Simulation summary

Al0.5Ga0.5N(0001) with H covering the rest of the surface, reaction NH3(g) + CH3* → NH2* + CH4(g) (exchange with a surface group; the molecule's H atom bonds to the surface group's C atom, and the rest of the molecule stays on the surface) at a surface Ga atom, H on three top atoms in four, a neighbouring Ga bears H, 1.02 nm² cell / HSE06-D3(BJ)//r2SCAN+rVV10 (remark: not checked against measurements; one random arrangement of the alloy) / activation energy from the adsorbed state 1.60 eV / transition-state energy relative to the separated reactants -0.79 eV / activation barrier for the reverse reaction, starting from the adsorbed products 0.60 eV
the reaction CH3OH* → CH2OH* + H* on Si/Ti-terminated Ti5Si3(0001) / harmonic transition-state theory on r2SCAN+rVV10//rev-vdW-DF2 (remark: the same calculation in rev-vdW-DF2 missed its lab check on barriers; run without spin, with rev-vdW-DF2's change with spin added; the program warned about an electronic state) / base-10 logarithm of the forward reaction rate constant in s⁻¹ at 200 °C 6.2 / base-10 logarithm of the forward reaction rate constant in s⁻¹ at 300 °C 7.2 / base-10 logarithm of the forward reaction rate constant in s⁻¹ at 400 °C 7.9 / log10 of the reverse rate constant in s⁻¹ at 300 °C, per site at unit coverages -8.9 / reactive sticking coefficient at 300 °C (log10) 0.0
fluorinated monoclinic HfO2(001), with 7.6 bridging F per nm², surface Hf atom (bonded to 5 O and F, and to 2 F of the adsorbate; 1.4 Å below the adsorbate-free surface's top heavy atom) beside reacted F2 (split into 2 × F (on Hf)), coverage 0.95 per nm² / r2SCAN on r2SCAN+rVV10 geometries (remark: one of several forms of this termination; the surface is metastable, as it has a lower form; other products may be lower) / Bader effective charge of hafnium in the ground state 2.69 e / Q_Bader of Hf (final state, incl. core-hole charge) 2.86 e
clean wurtzite ZnO(10-10), ordered monolayer of the carboxylic acid C13H26O2 (R-COOH → RCOO* + H*, R = dodecyl, H* on a surface anion), areal density 4.47 nm⁻², 3-molecule supercell / optB88-vdW on rev-vdW-DF2 geometries (remark: this kind of calculation missed its lab check; such changes were mostly too negative) / work function change upon coating (vacuum level shift, no band bending) -0.56 eV
elementary step Ir(CH2CHCH2)3* → Ir(CH2CHCH2)2(CH2CCH2)* + H* on H-covered Ir(211) with 5.5 preadsorbed H atoms per nm², in-plane cell area 1.82 nm² / RPBE//rev-vdW-DF2 (remark: any barrier to entering the layer is left out) / transition-state energy referenced to the vapour-phase reactant 0.18 eV
initially bare TaN(100) in its cubic phase, after F-for-N substitution of 5.2 N per nm² at 3 F per N, reaction N(surface) + 3/2 F2(g) → 3 F(surface) + 1/2 N2(g), surface area of 0.77 nm² per cell / RPBE//r2SCAN+rVV10 (remark: not checked against measurements; a rebuilt layer, which a real surface needn't reach; r2SCAN+rVV10's magnetism here may be an artefact; the slab may be too thin; the starting surface has a lower form) / mean energy change of the reaction on going from zero to this coverage -10.95 eV
amorphous InGaZnO4 with 6.9 OH per nm², band of the rock of CH3 bonded to N (mixed with the antisymmetric N-C stretch of CH3 bonded to N; the 4th highest in wavenumber of 4 such; one mode per cell) at the reacting site before the step O-H* + O-SiMe2(NMe2)* → (O)2SiMe2* + HNMe2 (earlier: SiMe2(NMe2)2 binds at O-H and loses NMe2 as HNMe2), 1.2 nm² cell / r2SCAN+rVV10 (remark: one small patch, and a learned potential made the glass) / proportion of the band due to the named motion 58 %
aqueous reaction of water with the GeO2 model cluster Ge(OH)3-OGe(OH)3 that breaks the Ge–O bond, in neat water with 2 additional explicit waters, associative route / r2SCAN-D4/SMD//B3LYP-D4 (remark: this method missed its lab check; in ωB97M-V/SMD it lies below a neighboring minimum, so is no barrier from that side) / G_rel of the 2nd TS (2 H transfers, T = 25 °C, zero at isolated reactants) 33.0 kJ/mol / free-energy change from the separated reactants to the third transition state at 25 °C (breaking of the Ge-O bond and transfer of 2 H) 37.2 kJ/mol
2H-aluminum nitride, N interstitial next to a N interstitial (N_i–N_i), charge +1, spin 1/2, about C1 symmetry, nucleus: N with 2 N at 1.34 to 1.40 Å and 2 Al at 1.81 to 2.28 Å, part of the defect and with the most spin / HSE06 / ¹⁴N isotropic hyperfine coupling constant 22.1 MHz / dipolar hyperfine coupling T of ¹⁴N (A∥ = A_iso + 2T) 26.2 MHz / ¹⁴N nuclear quadrupole coupling constant 4.18 MHz / ηQ 0.43 / Voronoi atomic spin population ρ 0.429 electrons / atomic s spin population ρs (PAW sphere) 0.013 electrons
α-cristobalite SiO2(101) with single silanols (one OH per surface Si) at 4.9 per nm², reaction O-Ni(iPr-amd)* + H2 → O-NiH* + HiPr-amd (co-reactant's ligand exchange; following O-H* + Ni(iPr-amd)2 → O-Ni(iPr-amd)* + HiPr-amd; the grafted Ni is bonded to one O and one OH of the surface; iPr-amd = N,N'-diisopropylacetamidinato), A = 1.63 nm² per surface cell / rev-vdW-DF2//r2SCAN+rVV10 (remark: not checked against measurements; the reference surface isn't in its lowest form; the reference surface relaxed to a lower form) / net reaction energy including product desorption, from separated reactants to separated products 1.72 eV / reaction energy from separated reactants to adsorbed products, before desorption -0.63 eV / energy required to desorb the gaseous product 2.35 eV
a shorted capacitor of polar (Pca21) Hf0.5Zr0.5O2 (001) between O-ended RuO2(100) electrodes, 8 cation planes thick, ordered alloy, rutile RuO2 strained to fit the film, abrupt single-domain model, polarization counted from cubic fluorite, with 1 O added for each outermost cation at its top interface, polarized toward the top interface / TASK on r2SCAN+rVV10 geometries (remark: the same calculation in HSE06 missed its lab check; carriers spilled into the film in r2SCAN+rVV10, so barriers and fields reflect a pinned band edge, not the interface) / n-type SBH (polarization away from the interface) 4.29 eV / EC − EF at the interface that the polarisation points towards 5.91 eV / Φp (P pointing away from the interface) 1.12 eV / p-type Schottky barrier with polarisation pointing towards the interface -0.50 eV
(111) CdF2 surface, reaction Cd* + 2 F* + 2 Zn(C2H5)2(g) → Cd vacancy + Cd(C2H5)2(g) + 2 ZnF(C2H5)(g) at a top Cd atom (originally bonded to 7 F), surface area of 1.50 nm² per cell / rev-vdW-DF2//r2SCAN+rVV10 (remark: r2SCAN+rVV10 missed its lab check on which materials etch) / overall reaction energy per atom removed 2.81 eV
reactant complex of the gas-phase protolysis WH2Cp2 + H2O2 → WH(OOH)Cp2 + H2, S = 0 / ωB97X-D3(BJ) / ΔS(298 K, 1 bar) relative to separated reactants -136.0 J/(mol K) / total Hirshfeld charge of the reactant 1 fragment 0.08 e
P vacancy decorated with O near the Al2O3 on In-terminated InP(001) interface, 2.0 Å below interface 1 on the InP side, top Al2O3/cation-terminated InP(001) interface / HISS (remark: one site in one model; shallow levels aren't counted; includes a wider rearrangement of the stack) / stable charge state at the VBM of InP 1 e / stable charge state at the CBM of InP -1 e
ordered Hf0.5Zr0.5O2 in Pc, no. 7, Zn incorporated on the Hf sublattice (ZnHf), N↑ − N↓ equivalent to 0 μB at q = 0 and 1 μB at q = -1 / DD-r2SCAN (remark: a lower electronic state was found; one charge is never the lowest (negative U); one vibration describes it poorly; the carrier changes its orbital on the way; from an extrapolated curve; such barriers missed their lab check, and real ones can be far lower) / classical barrier to electron trapping by the defect in charge state 0, from configuration-coordinate curves 0.00 eV
cubic diamond (carbon), substitutional Fe (FeC), net charge: +1, unpaired electrons: 1 / r2SCAN / isotropic on-site force constant of Fe 37.0 eV/Å²